First-principles data

SrLaTi2O6 in Pmn21 / PBEsol+DMFT / maximum long-time d-shell magnetic moment in the paramagnetic phase 0.196 Bohr magnetons / instantaneous d-shell moment (maximum over sites) 1.263 Bohr magnetons
AgIn8 in I4/mmm, (100) surface, 9.8 Å film / HSE03 / near-Fermi-level density of states (DOS, window half-width ≈ 0.2 eV) 0.338 states/eV per atom
InGaP2 in P1, Fe substituting for Ga (site 1 of 2), 1 in 8 / HSE / calculated max. energy gap near E$_{F}$ 1.409 eV / calculated energy separation between the highest filled and lowest empty states 1.409 eV / total magnetization of the cell 5 Bohr magnetons / maximum local spin moment 3.712 Bohr magnetons [observed: InGaP2 (phase not stated): band gap 1.83 eV (p-type)]
In3GaAl4N8 in Cm, neutral N vacancy (site 2 of 8), 32-atom cell / HSE / calculated max. energy gap near E$_{F}$ 1.711 eV / calculated energy separation between the highest filled and lowest empty states 0.000 eV
rhombohedral CoCu$_{4}$ in R$\bar{3}$m / r²SCAN / lattice parameter a 2.507 Å / c 31.27 Å / crystal density 9.166 g/cm3 / nearest-neighbor distance averaged over all atoms 2.507 Å / minimum distance between any two atoms 2.507 Å
IrAl3 in P42/mnm, Pt substituting for Ir, 1 in 8 / r²SCAN / lattice parameter a 6.570 Å / c 6.364 Å / average nearest-neighbor distance at the 9-coordinate dopant site 2.585 Å / volume change per atom 0.204 %
orthorhombic Rb$_{3}$TaSe$_{2}$Po$_{2}$ in Fmm2, (110) slab, 12.7 Å slab / DFT-LDA / ionisation energy 4.89 eV
cubic Co$_{8}$N in Fm$\bar{3}$m, (111) slab, 12.3 Å slab / GGA-PBEsol / magnetic moment 1.25 μB/atom
hexagonal Hf$_{2}$Ge in P$\bar{6}$2m / optPBE-vdW / near-Fermi-level density of states (DOS, window half-width ≈ 0.4 eV) 0.552 states/eV per atom
monoclinic Ir$_{2}$BiSbSe$_{2}$ in P2$_{1}$ / r²SCAN / volume per atom 20.7 Å³ per atom
monoclinic Cd$_{2}$OS in Cm / HISS / calculated minimum vertical band gap 1.696 eV
Au2BrI in P42cm, sheet, 2 layers / r²SCAN (remark: doubtful) / ionisation energy 4.48 eV